compound & symmetry & system & method & remark & result \\
\hline
HMe-amd adsorbed on Si-terminated IrSi(011) (axes b < a < c) & - & HMe-amd: N,N'-dimethylacetamidine & RPBE//rev-vdW-DF2 & the same calculation in rev-vdW-DF2 missed its lab check on binding energies & ΔG$_{ads}$ (harmonic approximation, 200 °C, 10 Pa) 0.25 eV; ΔG$_{ads}$ (harmonic approximation, 300 °C, 10 Pa) 0.53 eV; ΔG$_{ads}$ (harmonic approximation, 400 °C, 10 Pa) 0.81 eV \\
reaction Ru(PhEt)(chd)* + O* → Ru(PhEt)* + cyclo[CH(O)CH2CH2CHCHCH]* on Ru(0001) precovered with 7.5 O per nm² & - & 1.59 nm² cell, PhEt: ethylbenzene, chd: 1,3-cyclohexadiene & harmonic transition-state theory on optB88-vdW//rev-vdW-DF2 & the same calculation in rev-vdW-DF2 missed its lab check on clean surfaces' barriers; only an estimate, as no saddle converged; may be too fast, as any rise to the separated fragments isn't counted & log₁₀(k$_{1}$/s⁻¹), forward step, per site with θ = 1 for each adsorbed reactant, T = 200 °C -6.3; log₁₀(k$_{1}$/s⁻¹), forward step, per site with θ = 1 for each adsorbed reactant, T = 300 °C -2.8; log₁₀(k$_{1}$/s⁻¹), forward step, per site with θ = 1 for each adsorbed reactant, T = 400 °C -0.3 \\
bare a-HfO$_{2}$ & - & reaction HfCl4 → HfCl3* + Cl* at a full inhibitor layer of (dimethylamino)trimethylsilane (bound by SiMe3(NMe2) → SiC3H9* + C2H6N*; 0.8 per nm²), supercell area 1.19 nm², p$_{gas}$ = 10 Pa & transition-state theory on rev-vdW-DF2//r2SCAN+rVV10 & not checked against measurements; from a constrained structure, not a true saddle; one patch of a glass that a learned potential made; the product can fall back, so it assumes a further step that takes 1 s; with estimated vibrations & base-10 logarithm of the per-site net rate in s⁻¹ at 150 °C, assuming no competing reactions 2.6; base-10 logarithm of the per-site net rate in s⁻¹ at 250 °C, assuming no competing reactions 2.1; base-10 logarithm of the per-site net rate in s⁻¹ at 350 °C, assuming no competing reactions 1.8 \\
Ta(CH3OH)(NH) adsorbed on N-terminated ε-TaN(10-11) & - & - & rev-vdW-DF2 & this method missed its lab check & formation energy (reference states: Ta(s), CH$_{4}$(g), H$_{2}$O(g), NH$_{3}$(g), H$_{2}$(g)) -0.72 eV \\
bare Co(0001) & - & reaction HfCl4 → HfCl3* + Cl*, 0.84 nm² cell & RPBE//r2SCAN+rVV10 & r2SCAN+rVV10 missed its lab check on barriers & activation energy E$_{a}$ referenced to the adsorbed state -0.04 eV; transition-state level, with the zero of energy at the separated reactants 0.07 eV \\
a-InGaZnO (In:Ga:Zn = 1:1:4) & - & Ga atom (bonded to 4 O; 3.82 Å from the defect) at an O vacancy (charge +2; the missing O was bonded to 2 In and 2 Zn; nearest metals Zn at 2.4 Å, In at 2.4 Å, In at 2.4 Å, Zn at 2.9 Å and Zn at 3.4 Å) & HSE06 on r2SCAN geometries & such values missed their lab check; a learned potential made the glass & ⁷¹Ga QCC (C_Q) -9.9 MHz \\
hydrogenated amorphous SiC with 42 atomic percent hydrogen (simulated as Si$_{40}$C$_{44}$H$_{60}$) & - & reaction Si-H + H2O → Si-OH + H2 of one molecule with one Si-H bond, cleavage of one 1.49 Å bond chosen for a low-lying transition state, the Si under attack having one H neighbor at 1.49 Å and three C at 1.85, 1.93 and 1.97 Å, the leaving H bonded to 1 Si & transition-state theory on r2SCAN+rVV10 & not checked against measurements; the glass is a bond-switching model; may be several orders of magnitude too high; no tunnelling or back reaction & log10(k/s⁻¹) at 25 °C, with the molecule already next to the bond -10.0; log₁₀ of the pseudo-first-order rate constant per bond in s⁻¹, in equilibrium with gas at 1 bar and 25 °C -13.5 \\
CH adsorbed on Ir(111) precovered with 5.8 O per nm² & - & 1.03 nm² cell & RPBE//rev-vdW-DF2 & the same calculation in rev-vdW-DF2 missed its lab check on clean surfaces & formation energy w.r.t. CH$_{4}$(g) + H$_{2}$(g) 1.33 eV; change in adsorption energy relative to the clean surface (positive = weaker binding) 0.51 eV \\
gaseous CH2Cl2 & - & name: dichloromethane & ωB97X-D3(BJ) & - & Hirshfeld partial charge on carbon -0.03 e; per-atom H Hirshfeld charge 0.07 e; per-atom Cl Hirshfeld charge -0.05 e \\
loss of H⁻ from MoH(CO)3 on gas-phase electron attachment to leave neutral Mo(CO)3 & - & - & ωB97M-V//ωB97X-D3(BJ) & not checked against measurements & reaction threshold energy from thermochemistry at 0 K 1.09 eV \\
an isolated pair of neutral In and Xe atoms & - & lowest electronic state found, the interaction energy over the bare nuclei's repulsion & scalar-relativistic r2SCAN & not checked against measurements & φ(r = 0.35 Å) 0.0882; φ(r = 0.4 Å) 0.0705; φ(r = 0.45 Å) 0.0575; φ(r = 0.5 Å) 0.0473; φ(r = 0.6 Å) 0.0320; φ(r = 0.7 Å) 0.0220 \\
gaseous Si(CH3)3(N(C(CH3)(NCH3))(CH3)) & - & 10 Pa in N$_{2}$ carrier gas at 100 Pa & unimolecular rate theory on CCSD(T)//PBE0-D3(BJ) & the same calculation in ωB97M-V missed its lab check on main-group rates; faster routes may be missing & log10 of an upper bound on the summed rates of all one-step unimolecular decomposition channels in s⁻¹ at 100 °C -25.0; log10 of an upper bound on the summed rates of all one-step unimolecular decomposition channels in s⁻¹ at 200 °C -16.1; log10 of an upper bound on the summed rates of all one-step unimolecular decomposition channels in s⁻¹ at 300 °C -9.9; log10 of an upper bound on the summed rates of all one-step unimolecular decomposition channels in s⁻¹ at 400 °C -5.6; T(k$_{tot}$,upper = 0.01 s⁻¹) for one-step unimolecular decomposition 510 °C \\
N2O adsorbed on bare amorphous InGaZnO4 & - & coverage 0.86 per nm², intact & RPBE-D3//r2SCAN+rVV10 & not checked against measurements; one small patch, and a learned potential made the glass & E$_{ads}$ (negative for stable adsorption) -0.43 eV \\
α-cristobalite SiO2(101) with 4.9 single silanols per nm² & - & band of the umbrella of CH3 bonded to O (3 modes per cell) at the reacting site after the step O-H* + Hf(OMe)4 → O-Hf(OMe)3* + MeOH, 1.6 nm² cell & rev-vdW-DF2 & not checked against measurements; the product may have lower forms & surface-normal component of the infrared intensity per cell 1.2 km/mol \\
isolated neutral Mg–Tl diatomic system & - & CM-frame energies, classical scattering off the repulsive wall of the lowest electronic state found & scalar-relativistic r2SCAN & not checked against measurements & momentum-transfer cross section at 100 eV 4.07 Å²; momentum-transfer cross section at 300 eV 2.48 Å²; momentum-transfer cross section at 1000 eV 1.26 Å²; momentum-transfer cross section at 3000 eV 0.630 Å² \\
3C-carborundum & F$\bar{4}$3m & Al replacing C & r²SCAN & the spin is unsure & number of unpaired electrons in the +5 charge state 0.0; number of unpaired electrons in the +4 charge state 1; number of unpaired electrons in the +3 charge state 2; number of unpaired electrons in the +1 charge state 2; number of unpaired electrons in the 0 charge state 1; number of unpaired electrons in the -1 charge state 0.0 \\
gas-phase electron–ScH$_{2}$(OH) collision process yielding the ScH(OH)⁺ fragment ion, a neutral H atom and 2 free electrons & - & - & B2GP-PLYP-D3(BJ)//ωB97X-D3(BJ) & not checked against measurements & reaction threshold energy from thermochemistry at 0 K 9.34 eV \\
gas-phase dissociative electron attachment e⁻ + Mo(iPr)F5 → Mo(iPr)F4⁻ + F & - & - & B2GP-PLYP-D3(BJ)//ωB97X-D3(BJ) & not checked against measurements & reaction threshold energy from thermochemistry at 0 K 0.69 eV \\
outward hopping of H at the Sc termination of ScSi(010) & - & axes c < a < b, 1.7 H atoms/nm², from its most stable site up to 2.15 Å deep to that on the surface, no tunneling & BEEF-vdW + harmonic transition-state theory on rescaled rev-vdW-DF2 geometries and vibrations & not checked against measurements & base-10 logarithm of the rate constant in s⁻¹ at 200 °C 6.6; base-10 logarithm of the rate constant in s⁻¹ at 300 °C 7.8; base-10 logarithm of the rate constant in s⁻¹ at 400 °C 8.6 \\
clean (110) surface of tungsten & - & Cl atom (bonded to 3 W of the surface; one of 3 alike) of reacted SiCl4 (split into ClSi (on W) and 3 × Cl (on W)), adsorbed at a surface density of 0.88 × 10¹⁴ per cm² & RPBE ΔSCF on r2SCAN+rVV10 geometries & its lab check passed, but had no case like this; other products may be lower & Fermi-referenced Cl 2p3/2 XPS binding energy calibrated to a single measured peak 199.58 eV \\
O substituting for one Si atom at a depth of 4.9 Å in Ni/Si-terminated NiSi(111) & - & b < a < c setting, O relaxes off-site & BEEF-vdW on rescaled rev-vdW-DF2 geometries & the same calculation in rev-vdW-DF2 missed its lab check on pure metals; a whole plane shifted sideways, so it may depend on the slab's size & O-for-Si substitutional energy with μ(O) = E(H$_{2}$O, gas) − E(H$_{2}$, gas) and μ(Si) = E(solid Si) per atom 2.84 eV \\
perovskite SrTiO$_{3}$/CaHfO$_{3}$ (111) superlattice & - & 2 and 2 cation planes in turn, stress-free, space group R3, pseudocubic axes a ≤ b ≤ c & GGA-PBEsol & the same calculation in r2SCAN+rVV10 missed its lab check; the cell is polar, so this may be a frozen ferroelectric's response; omits the quantum motion that keeps real SrTiO3 non-polar & a-axis soft-mode frequency 196 cm^-1; soft-mode frequency along the b axis 181 cm^-1; wavenumber of the soft transverse optical phonon polarised along c 196 cm^-1; soft-mode fraction of the ionic dielectric constant along a 0.13; soft-mode fraction of the ionic dielectric constant along b 0.12; c-axis soft-mode contribution normalized to the c-axis ionic dielectric constant 0.11 \\
cubic yttrium sesquioxide & Ia$\bar{3}$ & Hf replacing Y, most stable configuration of each charge state & HSE & the supercell may bias an open shell's anisotropy; its two charges lie on unlike sites or axes; not checked against measurements & defect level E(+1/0) − E$_{v}$, hydrostatic strain with ΔV/V₀ = -1.5% 5.244 eV; defect level E(+1/0) − E$_{v}$, hydrostatic strain with ΔV/V₀ = +1.5% 5.163 eV; (+1/0) transition level above the valence band maximum under -2% biaxial (001) in-plane strain, for the lowest-energy orientation 5.235 eV; (+1/0) transition level above the valence band maximum under +2% biaxial (001) in-plane strain, for the lowest-energy orientation 5.100 eV; ε(+1/0) − E$_{VBM}$ for the lowest-energy orientation under [110] uniaxial stress at -1% strain 5.201 eV; ε(+1/0) − E$_{VBM}$ for the lowest-energy orientation under [110] uniaxial stress at +1% strain 5.181 eV \\
bilayer of MoSSe (Se-Mo-S from the bottom) on WSe2 midway between AbA BcB and AbA CaC stacking & - & anion positions in capital letters, lowest plane first, strained to remove the lattice mismatch & rev-vdW-DF2 & not checked against measurements; sensitive to the choice of valence shells & relative energy with respect to AbA BcB stacking 16.03 meV per unit cell; interlayer distance between facing atomic planes 3.312 Å \\